Formula; Space group; Case; Method; Result; measured
orthorhombic Hf31PdO64; No. 35; -; r2SCAN; "crystallographic density Dx 10.34 g/cm^3; signed distance to the hull of all other phases (positive above) 57 meV atom⁻¹; cohesive energy (E_coh) 7.63 eV/atom"; -
M'-type TaGdO4; -; -; HSE06; enthalpy of formation -3.35 eV/atom; -
tetragonal MgCuAgSiTe4; No. 82; -; HSE06; magnetization M 0.00 μB per atom; -
La5Nd2O10; R-3m; -; r2SCAN; compression modulus 126 GPa; -
rhombohedral Zr3Sc4RbN8; No. 166; -; r2SCAN; density of states at the Fermi level 0.076 per eV per atom; -
orthorhombic Ta3P4; No. 44; -; r2SCAN; average volume per atom 16.2 Å^3/atom; -
orthorhombic Cu2SiS3; No. 44; -; HSE06; magnetization M 0.00 μB per atom; -
orthorhombic AlMn2Te4; No. 62; -; r2SCAN; calculated E_gap 0.00 eV; -
orthorhombic Mo2N; No. 63; -; r2SCAN; enthalpy of formation -0.35 eV/atom; Mo2N (phase not stated): formation enthalpy = -19.5 kcal/mol (298 K)
triclinic Cu21Mn3Si3O32P5; No. 1; -; r2SCAN; average volume per atom 12.1 Å^3/atom; -
rhombohedral CuNa3Se2; No. 167; -; r2SCAN; average volume per atom 24.9 Å^3/atom; -
tetragonal BeCdS2; No. 122; phosphorus dopant on a sulfur site (P_S); the study of a defect (r2SCAN+rVV10, against HSE06's band edges, with one trapped carrier's self-interaction removed); energy of formation of the defect with the Fermi energy at the gap centre, in the growth limit that favours it 1.01 eV; -